We ran r2SCAN+rVV10 on H2O/θ-TaN(0001) with a full monolayer of NH on the next-layer N positions (molecularly adsorbed at 1.12 per nm²) (remark: an idealized termination) and found that its shortest hydrogen bond donated by the adsorbate's O-H group, H···N distance is 2.33 Å and its largest Δr(O–H) upon adsorption is 0.010 Å.
When SiH3(NiPr2) adsorbed on hydroxylated wurtzite ZnO(10-10), with 3.0 terminal OH, 3.0 bridging OH and 3.0 H2O per nm² (molecularly adsorbed at 0.75 per nm²) is calculated with r2SCAN+rVV10 (remark: at best metastable, as a reacted form is lower in r2SCAN+rVV10), the smallest H-acceptor separation among surface-donated O-H···N hydrogen bonds is 2.04 Å, the largest Δr(Si–N) upon adsorption is 0.020 Å and the largest Δr(C–N) upon adsorption is 0.014 Å.
We ran r2SCAN+rVV10 on HNMe2 adsorbed on Ge(100)-(2×1), with one OH and one H on each dimer, and every OH on the same side of the row (coverage 0.78 per nm², intact) and found that its smallest H-acceptor separation among surface-donated O-H···N hydrogen bonds is 1.64 Å and its largest Δr(C–H) upon adsorption is -0.013 Å.
When EtCOOH adsorbed on Si(100)-(2×1), with one OH and one H on each dimer, and every OH on the same side of the row (molecularly adsorbed at 0.85 per nm²) is calculated with r2SCAN+rVV10 (remark: at best metastable, as a reacted form is lower in r2SCAN+rVV10), the shortest H-bond length, O-H···O, measured from the adsorbate's H to the acceptor O is 1.65 Å, the largest Δr(C–O) upon adsorption is -0.039 Å and the largest Δr(O–H) upon adsorption is 0.031 Å.
When CH3F adsorbed on α-cristobalite SiO2(101) with 4.9 single silanols per nm² (coverage 0.61 per nm², intact) is calculated with r2SCAN+rVV10, the smallest H-acceptor separation among surface-donated O-H···F hydrogen bonds is 1.77 Å, the largest Δr(C–F) upon adsorption is 0.026 Å and the largest Δr(C–H) upon adsorption is -0.004 Å.
When SiMe3(NHSiMe3) adsorbed on amorphous InGaZnO4 with 6.9 OH per nm² (molecularly adsorbed at 0.86 per nm²) is calculated with r2SCAN+rVV10 (remark: one small patch, and a learned potential made the glass; the surface is metastable, as it has a lower form), the smallest H-acceptor separation among surface-donated O-H···N hydrogen bonds is 1.76 Å, the largest Δr(Si–N) upon adsorption is 0.024 Å and the largest Δr(N–H) upon adsorption is 0.020 Å.
When HNMe2 adsorbed on β-Si3N4(0001) with 6.0 NH2 and 6.0 NH per nm² (molecularly adsorbed at 0.67 per nm²) is calculated with r2SCAN+rVV10, the smallest H-acceptor separation among surface-donated N-H···N hydrogen bonds is 2.08 Å.
We ran r2SCAN+rVV10 on Cl2 adsorbed on hydroxylated rutile SnO2(110), with 4.7 terminal OH and 4.7 bridging OH per nm² (coverage 0.78 per nm², intact) and found that its smallest H-acceptor separation among surface-donated O-H···Cl hydrogen bonds is 2.41 Å and its largest Δd(Cl-Cl) on adsorption is 0.044 Å.
We ran r2SCAN+rVV10 on acetic acid adsorbed on GaN(0001), with OH on three in four of the top Ga atoms and H2O on the rest (molecularly adsorbed at 0.95 per nm²) (remark: the slab has an unscreened polarization field; the surface is metastable, as it has a lower form) and found that its shortest H-bond length, O-H···O, measured from the adsorbate's H to the acceptor O is 1.50 Å, its largest Δr(O–H) upon adsorption is 0.058 Å, its largest Δr(C–O) upon adsorption is -0.027 Å and its largest Δr(C–H) upon adsorption is 0.007 Å.
When Bi(NMe2)3 adsorbed on hydroxylated α-Al2O3(0001), with 15.3 bridging OH per nm² (molecularly adsorbed at 0.73 per nm²) is calculated with r2SCAN+rVV10, the smallest H-acceptor separation among surface-donated O-H···N hydrogen bonds is 1.81 Å, the largest Δr(Bi–N) upon adsorption is 0.059 Å and the largest Δr(C–N) upon adsorption is 0.019 Å.
When tBuCOOH adsorbed on 4H-SiC(0001), with one OH on each top Si atom (coverage 1.02 per nm², intact) is calculated with r2SCAN+rVV10 (remark: an idealized termination), the shortest H-bond length, O-H···O, measured from the adsorbate's H to the acceptor O is 1.67 Å, the largest Δr(O–H) upon adsorption is 0.028 Å and the largest Δr(C–O) upon adsorption is -0.027 Å.
When tBuOH adsorbed on TiN(111), with a full layer of NH in the places of the next N (molecularly adsorbed at 1.08 per nm²) is calculated with r2SCAN+rVV10 (remark: an idealized termination), the shortest hydrogen bond donated by the adsorbate's O-H group, H···N distance is 2.31 Å.
When adsorption system of F2 on hydroxylated TiO2(001) (anatase), 4.7 terminal OH nm^-2 (molecularly adsorbed at 0.78 per nm²) is calculated with r2SCAN+rVV10 (remark: the real surface's reconstruction is left out; at best metastable, as a reacted form is lower in r2SCAN+rVV10), the smallest H-acceptor separation among surface-donated O-H···F hydrogen bonds is 1.92 Å and the largest Δd(F-F) on adsorption is 0.082 Å.
We ran r2SCAN+rVV10 on PhSH adsorbed on amorphous Si2N2O with 1.7 NH2, 3.4 OH and 3.4 NH per nm² (molecularly adsorbed at 0.85 per nm²) (remark: one small patch, and a learned potential made the glass; the surface is metastable, as it has a lower form) and found that its shortest hydrogen bond donated by the adsorbate's S-H group, H···O distance is 2.26 Å.